Calculated properties

* Ba4Ta2O9 [P321], temperature: 700, phases: crystal: r2SCAN volume of the crystal at 700 K, by ab initio dynamics 17.76 Å³ per atom